{"formula": "Sr2Mn3As2O2", "sg": "I4/mmm", "xc": "r2SCAN", "d ln M/d ln V": 0.34, "bulk modulus (K) [GPa]": 66.8}
{"formula": "Y2IrO6", "sg": "P21/c", "xc": "r2SCAN", "d ln M/d ln V": 0.21, "bulk modulus (K) [GPa]": 48.8}